Computed values

When Ni₄AlPSe₄ (P-3m1, no. 164) is calculated with r2SCAN+rVV10, the atomic volume is 17.4 Å3/atom. We ran r2SCAN+rVV10 on PtHfTeSe₆ (P-31c, no. 163) and found that its atomic volume is 25.2 Å3/atom. We ran r2SCAN on Sc₂Si (R-3, no. 148) and found that its atomic volume is 20.3 Å3/atom. We ran r2SCAN+rVV10 on YAgTa2Te6 (P-1) and found that its atomic volume is 27.9 Å3/atom. We ran r2SCAN on LaVAl₂ (R-3m, no. 166) and found that its atomic volume is 21.1 Å3/atom. When Mn₂IrPd₄Zn₅ (P4/mmm, no. 123) is calculated with r2SCAN, the atomic volume is 13.9 Å3/atom. We ran r2SCAN+rVV10 on Li₅AsO (P2₁/m, no. 11) and found that its atomic volume is 12.2 Å3/atom. We ran r2SCAN on Ga₅TiO₄ (P-1, no. 2) and found that its atomic volume is 15.2 Å3/atom. When Co₅GaB₂ (Immm, no. 71) is calculated with r2SCAN, the atomic volume is 9.9 Å3/atom. We ran r2SCAN+rVV10 on Ga₂SnO₃ (C2/m, no. 12) and found that its atomic volume is 13.4 Å3/atom. When CsKAuBi (Ama2, no. 40) is calculated with r2SCAN+rVV10, the atomic volume is 39.0 Å3/atom. When Ga₂Sn₂O₅ (P2₁/c, no. 14) is calculated with r2SCAN, the atomic volume is 13.7 Å3/atom. When CuVN2 (Pna21) is calculated with r2SCAN, the atomic volume is 10.9 Å3/atom. When BaNi₂SiO₆ (P-6m2, no. 187) is calculated with r2SCAN+U, the atomic volume is 12.6 Å3/atom. When BaTi₃Ga₅ (P6/mmm, no. 191) is calculated with r2SCAN, the atomic volume is 20.9 Å3/atom. When Ba₂PtSiO₆ (C2/c, no. 15) is calculated with r2SCAN, the atomic volume is 15.0 Å3/atom.